| formula | system | functional | remark | result |
|---|---|---|---|---|
| Ga dangling bond (backed by three N) with added SH near the interface of Al2SiO5 on GaN(0001) | 0.8 Å into the GaN from interface 1, the Ga face, (0001), of GaN against Al2SiO5 | HSE06 | one site in one model; a lower structure may be missing; the passivant also bonds to other atoms; a nearby site is lower; a lower state of another sort isn't counted; includes a wider rearrangement of the stack; its depth differs with its charge; this method missed its lab check | Et − Ev (+2/0), GaN 1.87 eV |
| a Ga vacancy near the interface of pseudomorphic Al0.5Ga0.5N on GaN(0001) | 4.2 Å into the GaN from interface 2, the N face, (000-1), of GaN against Al0.5Ga0.5N, at a site bonded to 4 N | HSE06 | one site in one model; a metastable level; a broken-symmetry spin state; this method missed its lab check | Et − Ev (+1/0), GaN 0.70 eV; EC − Et (+1/0, GaN) 2.51 eV; Et − Ev (+1/0), Al0.5Ga0.5N 0.96 eV; EC − Et (+1/0, Al0.5Ga0.5N) 3.19 eV |
| interstitial H near the interface of Si3N4 on GaN(1-100) | 1.3 Å into the amorphous Si3N4 from interface 2, bonded to 1 N at charge +1, bonded to 1 Si at charge -1 | TASK | one site in one model; a metastable level in HSE06; the H stays a proton, with its electrons on the stack's own atoms; the same calculation in HSE06 missed its lab check | Et − Ev (0/-1), GaN 1.78 eV |
| an O vacancy near the interface of SiO2 on the polar faces of GaN | 1.4 Å into the amorphous SiO2 from interface 2, the N face, (000-1), of GaN against SiO2 | TASK | one site in one model; includes a wider rearrangement of the stack; the same calculation in HSE06 missed its lab check | Et − Ev (+2/0), GaN 2.19 eV |
| near-interface interstitial O atom in the Al2O3-on-GaN(0001) stack | 5.9 Å into the GaN from interface 1, the Ga face, (0001), of GaN against Al2O3, bonded to 4 Ga at charge +2, bonded to 3 Ga + 1 N at charge 0 | r2SCAN | one site in one model; includes a wider rearrangement of the stack; the defect moves or rebonds away from this site; the same calculation in HSE06 missed its lab check | Et − Ev (+2/+1), GaN 1.00 eV; Et − Ev (+1/0), GaN 1.07 eV |
| interstitial H near the interface of HfO2 on GaN(0001) | 1.2 Å into the GaN from interface 1, the Ga face, (0001), of GaN against HfO2, bonded to 1 N at charge +1, bonded to 1 Ga + 1 Hf at charge -1 | r2SCAN | one site in one model; a metastable level in HSE06; includes a wider rearrangement of the stack; the H stays a proton, with its electrons on the stack's own atoms; the same calculation in HSE06 missed its lab check | Et − Ev (+1/0), GaN 2.28 eV |